Calculated properties

Formula, Space group, Method, Formation energy [eV/atom]
Cs4CeY3S8, R-3m, r²SCAN+rVV10, -2.16
LaMgPd2Ga, I-4m2, r2SCAN, -0.75
Rb2KNp2O7, P-1, r²SCAN+U, -2.75
ZnIn6Sn, C2/m, r2SCAN, 0.08
LaIr2Ge2, I4/mmm, r2SCAN, -0.86
YPt3Ge, P4mm, r2SCAN, -0.98
RbAgMg2F6, P4/mmm, r2SCAN, -3.15
CsLiGeP2, C2/m, r²SCAN+rVV10, -0.48
Ag6TcF12, R-3, r2SCAN, -1.58
AcRuSiH, P4/nmm, r2SCAN, -0.82
Fr2HgCl2F2, I4/mmm, r²SCAN+rVV10, -2.08
NaAt·2H2O, P-1, r²SCAN+rVV10, -1.12
Mg8Co, I4/mmm, r2SCAN, 0.09
RbCeMgTe3, Cmcm, r²SCAN+rVV10, -1.44
CsGaBiH, P3m1, r²SCAN+rVV10, -0.36
Sr2Mg, P4/mmm, r2SCAN, -0.03